Calculated properties

crystal & symmetry & functional & volume [Å³ per atom] \\
\hline
tetragonal Mn₂CoCuSb₂ & #122 & r2SCAN & 17.5 \\